MoHfO5 in C2/m / GGA-PBEsol / lowest optical phonon at the zone centre (negative if imaginary) 46.94 cm⁻¹
HfSSe in P3m1, +1.5% shear deformation between [0001] and [1-100] / rev-vdW-DF2 / lowest optical phonon at the zone centre (negative if imaginary) 107.4 cm⁻¹
TiSe2, sheet, -3% biaxial strain in its plane / GGA-PBEsol / lowest optical phonon at the zone centre (negative if imaginary) 136.3 cm⁻¹
GaTh2 in I4/mcm / GGA-PBEsol / lowest optical phonon at the zone centre (negative if imaginary) 54.44 cm⁻¹